Simulation summary

Formula	Symmetry	Functional	Result
Ti2TaMoC3	P-1	PET-MAD-S 1.6 (machine-learned potential)	formation energy from the elements -0.7 eV/atom
Ir2Cu3Al3	P3m1	PBEsol	near-Fermi-level density of states (DOS, window half-width ≈ 0.4 eV) 0.377 states/eV per atom